LAK on r²SCAN geometries predicts that an O atom (bonded to 2 In and 1 Zn; to 2 In and 2 Zn without the defect; 2.73 Å from the defect) at an O vacancy (charge 0; the missing O was bonded to 3 In; nearest metals In at 1.5 Å, In at 2.1 Å, In at 2.5 Å, Zn at 2.8 Å and Zn at 3.3 Å) in amorphous In-Ga-Zn oxide (In:Ga:Zn = 4:2:3) (remark: such values missed their lab check; a learned potential made the glass) has a quadrupole coupling C_Q of ¹⁷O of 3.33 MHz. DFT-r2SCAN gives an O atom (bonded to 1 In, 1 Ga and 2 Zn; 3.20 Å from the defect) at interstitial H (charge -1; as a hydroxyl; nearest metals Zn at 2.3 Å, Zn at 2.6 Å, Zn at 2.6 Å, In at 2.7 Å and Zn at 2.9 Å) in amorphous InGaZnO4 (cooled at 3 K/ps) (remark: such values missed their lab check; a learned potential made the glass; metals trap two of the electrons, and in HSE06 such forms are almost never as stable as charge +1; includes a lasting rearrangement of the glass) a quadrupole coupling C_Q of ¹⁷O of 3.19 MHz and a field-gradient asymmetry η of 0.65. LAK on r²SCAN geometries predicts that an O atom (bonded to 1 Ga and 2 Zn; 2.88 Å from the defect) at an O vacancy holding one H (charge -1; as H on metal; the missing O was bonded to 1 Ga and 3 Zn; nearest metals Zn at 1.4 Å, Zn at 1.9 Å, Zn at 2.0 Å, Ga at 2.3 Å and Zn at 3.3 Å) in a-Ga-Zn-O (cation ratio Ga:Zn = 1:5) (remark: such values missed their lab check; a learned potential made the glass; it may ionize in a larger cell; metals trap two of the electrons, and in HSE06 such forms are almost never as stable as charge +1) has a quadrupole coupling C_Q of ¹⁷O of 2.98 MHz. LAK on r²SCAN geometries gives an O atom (bonded to 3 Ga; 2.74 Å from the defect) at an O vacancy holding one H (charge +1; as H on metal; the missing O was bonded to 3 Ga; nearest metals Ga at 1.7 Å, Ga at 1.8 Å, Ga at 2.4 Å, Ga at 3.0 Å and Ga at 3.1 Å) in amorphous Ga2O3 (a-Ga2O3) (remark: such values missed their lab check; a learned potential made the glass; includes a lasting rearrangement of the glass) a quadrupole coupling C_Q of ¹⁷O of 5.46 MHz. HSE06 on r²SCAN geometries gives an O atom (bonded to 1 In and 2 Ga; 2.68 Å from the defect) at interstitial H (charge -1; as a hydroxyl; nearest metals Zn at 2.4 Å, In at 2.7 Å, In at 2.8 Å, Ga at 2.9 Å and In at 3.1 Å) in amorphous In-Ga-Zn-O (In:Ga:Zn = 2:2:1) (remark: such values missed their lab check; a learned potential made the glass; metals trap two of the electrons, and in HSE06 such forms are almost never as stable as charge +1) a quadrupole coupling C_Q of ¹⁷O of -4.77 MHz. DFT-r2SCAN predicts that an O atom (bonded to 2 In, 1 Ga and 1 Zn; 2.76 Å from the defect) at interstitial H (charge -1; as H on metal; nearest metals In at 1.8 Å, In at 2.3 Å, Zn at 2.4 Å, Zn at 3.0 Å and Zn at 3.1 Å) in amorphous In-Ga-Zn-O (In:Ga:Zn = 2:1:1) (remark: such values missed their lab check; a learned potential made the glass; usually not the lowest form at this charge) has a quadrupole coupling C_Q of ¹⁷O of -3.26 MHz and a field-gradient asymmetry η of 0.12. HSE06 on r²SCAN geometries gives an O atom (bonded to 2 In and 2 Zn; to 2 In and 1 Zn without the defect; 3.82 Å from the defect) at interstitial H (charge -1; as a hydroxyl; nearest metals Ga at 2.4 Å, Ga at 2.5 Å, Zn at 2.6 Å, Zn at 2.7 Å and In at 2.8 Å) in amorphous In-Ga-Zn-O (In:Ga:Zn = 1:3:2) (remark: such values missed their lab check; a learned potential made the glass; metals trap two of the electrons, and in HSE06 such forms are almost never as stable as charge +1) a quadrupole coupling C_Q of ¹⁷O of 4.01 MHz. HSE06 on r²SCAN geometries predicts that an O atom (bonded to 3 In and 1 Ga; to 3 In without the defect; 2.58 Å from the defect) at interstitial H (charge -1; as H on metal; nearest metals In at 1.8 Å, In at 2.2 Å, Ga at 2.3 Å, In at 2.6 Å and Ga at 3.5 Å) in a-In-Ga-O (cation ratio In:Ga = 2:1) (remark: such values missed their lab check; a learned potential made the glass; usually not the lowest form at this charge) has a quadrupole coupling C_Q of ¹⁷O of 3.12 MHz. HSE06 on r²SCAN geometries gives an O atom (bonded to 2 Ga and 1 Zn at 1.84 to 1.90 Å) in a-Ga-Zn-O (cation ratio Ga:Zn = 2:1) (melt-quench model no. 2, without defects) (remark: such values missed their lab check; a learned potential made the glass) a quadrupole coupling C_Q of ¹⁷O of 5.54 MHz. DFT-r2SCAN gives an O atom (bonded to 2 In and 2 Zn; 3.59 Å from the defect) at interstitial H (charge -1; as H on metal; nearest metals Zn at 1.8 Å, In at 1.9 Å, Zn at 2.8 Å, Ga at 3.0 Å and Zn at 3.2 Å) in amorphous In-Ga-Zn-O (In:Ga:Zn = 1:2:1) (remark: such values missed their lab check; a learned potential made the glass; usually not the lowest form at this charge; includes a lasting rearrangement of the glass) a quadrupole coupling C_Q of ¹⁷O of -1.70 MHz and a field-gradient asymmetry η of 0.70. DFT-r2SCAN predicts that an O atom (bonded to 1 In and 2 Ga; 2.92 Å from the defect) at an O vacancy (charge +2; the missing O was bonded to 1 In and 2 Ga; nearest metals Ga at 1.9 Å, In at 2.5 Å, Ga at 2.7 Å, In at 3.4 Å and Ga at 3.5 Å) in amorphous In-Ga oxide (In:Ga = 1:1) (remark: such values missed their lab check; a learned potential made the glass; includes a lasting rearrangement of the glass) has a quadrupole coupling C_Q of ¹⁷O of 4.29 MHz and a field-gradient asymmetry η of 0.23. r²SCAN with semicore states gives an O atom (bonded to 3 In and 1 Zn at 2.10 to 2.27 Å) in amorphous In-Ga-Zn-O (In:Ga:Zn = 3:1:1) (melt-quench model no. 3, without defects) (remark: such values missed their lab check; a learned potential made the glass) a quadrupole coupling C_Q of ¹⁷O of -2.58 MHz.